Simulation summary

[PBEsol] CaAlGaTe4 [Ama2] (remark: doubtful): εs = 15.4
[r2SCAN] Lu2S2Se [Immm]: εs = 13.7